The (110) surface of La₂CoAg [P2₁/m] (film 10.3 angstroms in thickness) was studied in PBEsol, where its surface energy equals 0.9 J/m2. Within PBEsol, the (100) surface of Fe₄Co₃Pd [I4/mmm] (film 7.7 angstroms in thickness) is found to have a surface energy of 2.5 J/m2. Within PET-OMAD-S (machine-learned potential), the (110) surface of CsCl-type CsH [Pm-3m] (13.1 Å film) is found to have a surface energy of 0.2 J/m2. Within LDA (VWN), the (0001) surface of Sc₄HfAl₂ [R3̄m] (film 14.5 angstroms in thickness) (remark: doubtful: it includes the strain energy of another functional's geometry) is found to have a surface energy of 1.4 J/m2. The (100) surface of Mg₂Ir₃Zn₆ [C2/m] (film 8.6 angstroms in thickness) was studied in r2SCAN+SOC, where its surface energy equals 1.5 J/m2. Within PBEsol, the (110) surface of Zr₂CoNiSb₂ [I4̄2d] (film 4.3 angstroms in thickness) is found to have a surface energy of 1.6 J/m2. Within HSE06, the (112̄0) surface of Hf₄GePN₂ [P6̄m2] (film 8.2 angstroms in thickness) (remark: doubtful: it includes the strain energy of another functional's geometry) is found to have a surface energy of 1.9 J/m2. The (111) surface of vacancy-ordered double perovskite Cs2TeBr6 [Fm-3m] (6.3 Å film) was studied in HSE06, where its surface energy equals 0.0 J/m2. Within HSE06, the (112̄0) surface of LiLa₂TaO₆ [R3̄] (film 8.5 angstroms in thickness) (remark: doubtful: it includes the strain energy of another functional's geometry) is found to have a surface energy of 0.9 J/m2. The (111) surface of ceria (cerium(IV) oxide) (film 6.2 angstroms in thickness) was studied in r2SCAN, where its surface energy equals 0.9 J/m2. When CeO2 (Fm-3m) is measured, the mean surface energy is 0.86 J/m² (surface enthalpy, hydrated surface, averaged over facets, calorimetry on nanoparticles). Within PBEsol, the (112̄0) surface of Sb₄Te₃ [R3̄m] (film 4.3 angstroms in thickness) is found to have a surface energy of 0.3 J/m2. The (112̄0) surface of Ga₄BAs₃Sb₂ [R3m] (film 6.0 angstroms in thickness) was studied in MACE-MPA-0 (machine-learned potential) (remark: doubtful: this method may have relaxed the cell to another structure than the given one), where its surface energy equals 0.4 J/m2. The (101) surface of LaNi₄Zn₂ [I4/mmm] (film 11.7 angstroms in thickness) was studied in WC (remark: doubtful: it includes the strain energy of another functional's geometry), where its surface energy equals 1.6 J/m2. Within BEEF-vdW, the (100) surface of RhNiP [P4/nmm] (film 8.7 angstroms in thickness) is found to have a surface energy of 1.7 J/m2. The (010) surface of Zn3Se2Te [Cc] (12.3 Å film) was studied in r2SCAN, where its surface energy equals 0.3 J/m2. The (100) surface of ScTiTaO₆ [P4₂nm] (film 4.7 angstroms in thickness) was studied in r2SCAN, where its surface energy equals 1.1 J/m2.